SnCs$_{2}$BrClI$_{2}$ (space group C2/m, #12) by B1WC (remark: doubtful: it includes the strain energy of another functional's geometry) → alloy formation enthalpy from the I4/mmm parent compounds Cs$_{2}$SnCl$_{2}$I$_{2}$ and Cs$_{2}$SnBr$_{2}$I$_{2}$ 1.513 meV/atom